PdSeS (Pca21, no. 29), (010) facet, 5.7 Å film / optB88-vdW (remark: doubtful: it includes the strain energy of another functional's geometry) / γ_surf: 0.6 J/m2
α-lead(IV) oxide, (100) facet, 10.1 Å film / DFT-PBE (remark: doubtful: it includes the strain energy of another functional's geometry) / γ_surf: 1.3 J/m2
YAl4N5 (C2/m, no. 12), (100) facet, 8.7 Å film / DFT (r2SCAN) / γ_surf: 2.6 J/m2
PdAuSn8 (C222), (010) surface, 5.8 Å film / DFT-PBEsol / γ_surf: 0.4 J/m2